{"formula": "P63/mmc TiSe(10-10) on P63/mmc InSe(0001)", "xc": "r²SCAN+rVV10", "remark": "this method failed a lab check: work of separation", "work of separation [J/m²]": 0.269}
{"formula": "AsTeSe2", "sg": "P1", "xc": "r²SCAN+D4", "volume [Å³/atom]": 33.6}
{"formula": "TaB2 (0001)/La4Ti3O12 (0001)", "xc": "r²SCAN+rVV10", "remark": "this method failed a lab check: work of separation", "work of separation [J/m²]": 1.81}
{"formula": "Fm-3m Co(110) on Pm-3m SrMg(110)", "xc": "r²SCAN+rVV10", "work of separation [J/m²]": 2.61, "shortest distance across [Å]": 2.69, "contact potential [eV]": 1.77}
{"formula": "SiO2 (001) (P41212) on TeO2 (100)", "xc": "r²SCAN+rVV10 with HSE06 band edges", "valence offset (film less substrate) [eV]": -2.12, "conduction offset (film less substrate) [eV]": 1.31}
{"formula": "F-43m ZnSe(110) on R-3m KNdS2(10-14)", "xc": "r²SCAN+rVV10", "work of separation [J/m²]": 0.548, "shortest distance across [Å]": 2.41, "interface dipole [eV]": 1.39}
{"formula": "Pd (111)/TiAl (101)", "xc": "r²SCAN+rVV10", "work of separation [J/m²]": 5.44, "shortest distance across [Å]": 2.56, "contact potential [eV]": 0.858}
{"formula": "Pnma Co2Si(100) on Cmc21 Y3GaO6(110)", "xc": "r²SCAN+rVV10 with HSE06 band edges", "remark": "this method failed a lab check: a barrier's change between two metals on one substrate", "electron barrier [eV]": 1.59, "hole barrier [eV]": 3.85}
{"formula": "I41/a HfGeO4(001) on Pmn21 AgCd2GaS4(100)", "xc": "r²SCAN+rVV10", "work of separation [J/m²]": 0.509, "shortest distance across [Å]": 1.97, "interface dipole [eV]": 0.0641}
{"formula": "orthorhombic Cd4Se3Te", "sg": "Pmm2, orthorhombic", "xc": "r²SCAN+rVV10", "shear modulus [GPa]": 14, "Young's modulus [GPa]": 39}
{"formula": "Fm-3m Yb(110) on Fm-3m BaO(100), fit 2", "xc": "r²SCAN+rVV10", "shortest distance across [Å]": 2.15, "interface dipole [eV]": 2.03}
{"formula": "La10Si8O3 (10-10)/Ag (110)", "xc": "r²SCAN+rVV10", "work of separation [J/m²]": 1.82, "shortest distance across [Å]": 2.49, "contact potential [eV]": -1.91}